IrAuSn$_4$, thin film exposing the (101) face, ~11 Å thick ({111} of the parent cubic lattice), outermost Sn replaced by Pb / PBEsol / workfunction: 3.78 eV
CaY3Zr2N6 in C2/m, (100) surface, 14.2 Å film / PBEsol / workfunction: 2.85 eV
(110)-oriented tetragonal MnFe$_2$CoNi$_2$ surface in P4mm, 3.5-Å-thick slab / HSE06 (remark: doubtful) / workfunction: 4.10 eV
YAuAgIn, thin film exposing the (110) face, roughly 10 Å in thickness, outermost Ag sites occupied by Cd / TASK / workfunction: 3.59 eV